Computed values

## a-InGaZnO₄, O atom (bonded to 1 In and 2 Ga; 3.12 Å from the defect) at an O vacancy (charge 0; the missing O was bonded to 1 In, 1 Ga and 2 Zn; nearest metals Ga at 1.7 Å, Zn at 1.8 Å, Zn at 2.3 Å, In at 2.4 Å and Zn at 3.2 Å)
HSE06 on r2SCAN geometries results
remark: such values missed their lab check; a learned potential made the glass
oxygen-17 quadrupolar coupling C_Q: 6.36 MHz

## In-Ga-O in the amorphous phase (In:Ga at. ratio 1:1), O atom (bonded to 3 Ga at 1.81 to 1.94 Å), defect-free, quenched sample 2
LAK on r2SCAN geometries results
remark: such values missed their lab check; a learned potential made the glass
oxygen-17 quadrupolar coupling C_Q: 5.45 MHz

## In-Ga-O in the amorphous phase (In:Ga at. ratio 3:1), O atom (bonded to 1 In and 2 Ga; 3.18 Å from the defect) at an O vacancy (charge 0; the missing O was bonded to 1 In and 2 Ga; nearest metals Ga at 1.6 Å, Ga at 1.9 Å, In at 2.0 Å, Ga at 3.2 Å and In at 3.2 Å)
DFT (r2SCAN) results
remark: such values missed their lab check; a learned potential made the glass
oxygen-17 quadrupolar coupling C_Q: -3.91 MHz
quadrupole asymmetry parameter η: 0.64

## amorphous oxide with a metal composition of In:Ga:Zn = 2:1:1, O atom (bonded to 3 In and 1 Zn; 2.98 Å from the defect) at an O vacancy holding two H (charge +2; as one H on metal and a hydroxyl; the missing O was bonded to 1 In, 1 Ga and 2 Zn; nearest metals In at 1.8 Å, Zn at 2.0 Å, Zn at 2.2 Å, Ga at 2.4 Å and Zn at 3.6 Å)
DFT (r2SCAN) results
remark: such values missed their lab check; a learned potential made the glass
oxygen-17 quadrupolar coupling C_Q: -2.15 MHz
quadrupole asymmetry parameter η: 0.17